Calculated properties

compound  symmetry  case  functional  result
β-Si3N4  -  Ce-on-Si substitution  HSE  distance from the Ce atom to its nearest neighbour, N (charge +1) 2.11 Å; displacement of the Ce atom from the lattice site (charge +1) 2.07 Å; distance from the Ce atom to its nearest neighbour, N (charge 0) 2.09 Å; displacement of the Ce atom from the lattice site (charge 0) 0.19 Å; distance from the Ce atom to its nearest neighbour, N (charge -1) 2.17 Å; displacement of the Ce atom from the lattice site (charge -1) 0.17 Å
wurtzite GaN  P63mc, hexagonal  Ce-on-Ga substitution  r²SCAN  distance from the Ce atom to its nearest neighbour, N (charge +1) 2.17 Å; displacement of the Ce atom from the lattice site (charge +1) 0.05 Å; distance from the Ce atom to its nearest neighbour, N (charge 0) 2.22 Å; displacement of the Ce atom from the lattice site (charge 0) 0.02 Å